Computed values

formula & symmetry & case & theory & remark & result \\
\hline
(0001) surface of β-Si₃N₄ bearing 6.0 Si-H bonds and 6.0 NH groups per square nanometer & - & reaction Si-H* + BuSH → Si-SBu* + H2 (BuSH = butanethiol), 1.50 nm² cell, gas at 10 Pa & transition-state theory on rev-vdW-DF2//r2SCAN+rVV10 & not checked against measurements & decadic logarithm of the rate constant for release of the gaseous product from the surface in s⁻¹ at 250 °C 12.8 \\
Si(111) covered by 1 ML H (one per top Si atom) & - & etch step (*Si)3SiF + HF(g) + NH3(g) → (*Si)2SiF2 + *SiH + NH3(g) (HF breaking the Si-Si back bond, with NH3 as the proton's relay), 1.15 nm² cell & r2SCAN+rVV10 & this method missed its lab check on barriers; a higher saddle may lie on the way; the saddle covers only a later part of the step; the saddle covers only part of the step & barrier for the reverse step, starting from the adsorbed products 1.40 eV \\
an isolated pair of neutral Ni and Pt atoms & - & lowest electronic state found, relative to the separate atoms & scalar-relativistic ωB97M-V & not checked against measurements; lacks spin-orbit coupling, which matters here & interaction energy ΔE_int at 1.6 Å 6.562 eV; interaction energy ΔE_int at 1.8 Å 0.415 eV; interaction energy ΔE_int at 2 Å -1.694 eV \\
H₂ on Cl-precovered Rh(111) (7.0 Cl/nm²) & - & 1.01 nm² cell & optB88-vdW//rev-vdW-DF2 & the same calculation in rev-vdW-DF2 missed its lab check on clean surfaces; it may split as it lands; it binds differently on the clean surface & adsorption energy penalty vs. the clean surface (positive = weaker binding) 0.34 eV \\
H₃O⁺-mediated Si–C bond hydrolysis in SiF₃–CH₃ (low-k SiCOH cluster model) in aqueous solution & - & 3 further explicit waters, etchant at 1 mol/L, associative path & ωB97M-V/C-PCM//B3LYP-D4 & this method missed its lab check; the change with temperature is unreliable; probably too high, as the hydronium must stay beside the bond & lg(k/s⁻¹) per bond from Eyring theory at 80 °C and c(etchant) = 1 mol/L -18.2; lg(k/s⁻¹) per bond from Eyring theory at 160 °C and c(etchant) = 1 mol/L -14.5 \\
single Cu adatom on bare α-quartz SiO2(0001), closed by siloxane bridges & - & - & transition-state theory on PBEsol & the same calculation in r2SCAN+rVV10 missed its lab check on barriers; the search for paths was incomplete; the prefactor is assumed, and may be tenfold off; only a scale, as the barrier is under 3 kT & site-to-site jump frequency per path along the easiest direction at 25 °C 5.8e+11 s⁻¹; site-to-site jump frequency per path along the easiest direction at 100 °C 1.2e+12 s⁻¹; site-to-site jump frequency per path along the easiest direction at 250 °C 2.8e+12 s⁻¹; site-to-site jump frequency per path along the easiest direction at 400 °C 4.9e+12 s⁻¹ \\
Pca2₁ Hf₀.₅Zr₀.₅O₂ with 12.5% V on cation sites and 6.25% N on anion sites & - & stress-free, one quasi-random Hf14Zr14V4O60N4 cell, single domain, axis 1 the long one and 3 along the polarization as counted from fluorite & r2SCAN+rVV10 & not checked against measurements & elastic modulus C11 259 GPa; elastic modulus C22 371 GPa; elastic modulus C33 365 GPa; elastic modulus C23 130 GPa; elastic modulus C13 77 GPa; elastic modulus C12 108 GPa \\
diamond-cubic Ge & Fd-3m & S substitutional & DD-RSH-CAM & a charge may not be stable; a further charge may be stable; this method missed its lab check & maximum stable charge state 2 e; q_min (lowest stable charge state) -2 e \\
Hf₀.₅Zr₀.₅O₂:La,Ce (P21/c monoclinic), La on 6.25% and Ce on 3.12% of cation sites, compensating vacancies on 1.56% of O sites & - & stress-free, one quasi-random Zr15Hf14La2CeO63 cell & r2SCAN+rVV10 & - & average Born effective charge of La 4.29 e; average Born effective charge of Hf 5.18 e; average Born effective charge of Zr 5.26 e; average Born effective charge of Ce 5.47 e; average Born effective charge of O -2.63 e \\
M-phase (P21/c) HfO₂ (011) film with 8 layers of metal ions and vacuum on both sides & - & with 1 × (O replaced by 2 Cl) on each face per 37 Å² cell & one-shot HSE06 on r2SCAN+rVV10 orbitals and geometries & not checked against measurements; the k-mesh can miss a band edge & ionisation energy (mean of both faces) 9.26 eV; mean of the top- and bottom-surface EAs 3.62 eV; calculated band-gap energy (counting any surface states) 5.64 eV \\
OH-terminated anatase TiO₂(001) with 4.7 terminal OH groups per nm² & - & reaction O-H* + TiCl4 → O-TiCl3* + HCl (first ligand exchange), 1.28 nm² cell & r2SCAN+rVV10 & this method missed its lab check on barriers; a more strongly bound state lies off this path; other bonds change too & activation barrier from the adsorbed state 0.24 eV; overall barrier height, largest energy difference between any state and a later, higher one, counting desorption 0.69 eV \\
interstitial N at the coincidence interface of Si-terminated CoSi2(111) with β-Si3N4(0001) & - & most stable interstitial site, one solute atom per 0.49 nm², matched at 4:1 surface cells, rotated by 0°, Si3N4 strained by -1.2% and -1.2% & DFT (r2SCAN) & not checked against measurements; an idealized interface, with no sites tried inside the Si3N4 & segregation energy, E_seg, with the solute at an interstitial site in bulk CoSi₂ as reference (negative for attraction) -1.90 eV \\